DFT results

Crystal & Symmetry & Case & Theory & Result \\
\hline
Zr$_2$CuAsP & P3m1 & at 7.5 GPa & hybrid DFT (HSE06) & average volume per atom 16.3 Å3/atom \\
Fe$_2$ZnAl & I4/mmm & spins ferromagnetic & BEEF-vdW & average volume per atom 12.9 Å3/atom \\
NaGeBi & P6$_3$mc & - & PET-OMat-S (machine-learned potential) & elastic stiffness constant C$_{44}$ 6.63 GPa; Voigt-Reuss-Hill Poisson ratio ν$_{VRH}$ 0.297; aggregate compressional wave velocity V$_P$ 2.611 km s⁻¹; v$_t$ (polycrystal) 1.403 km s⁻¹; θ$_D$ from the mean sound velocity 148.6 K \\
BaPd$_2$O$_4$ & P2$_1$/m & - & hybrid DFT (HSE06) & d$_{avg}$ (O site to first-shell neighbours) 1.909 Å \\